DFT results

amorphous InGaZnO4 (a-InGaZnO4), H atom (of a hydroxyl; nearest O at 0.971 and 2.13 Å; its O has Ga at 1.89 Å (which has 4 O), Zn at 2.01 Å (5 O)) at interstitial H (charge +1; as a hydroxyl; nearest metals Zn at 2.2 Å, Ga at 2.4 Å, In at 2.7 Å, Ga at 2.8 Å and In at 2.9 Å)
functional: LAK on r2SCAN geometries
remark: such values missed their lab check, which had only other elements; a learned potential made the glass
NQCC C_Q for ²H: 0.282 MHz
EFG tensor asymmetry: 0.04